Computed values

compound  space group  functional  theoretical band gap [eV]
monoclinic caesium tetraiodocadmate  P2_1/m  HSE  3.77
rhombohedral Co3NiTi4  R-3m  r²SCAN  0.00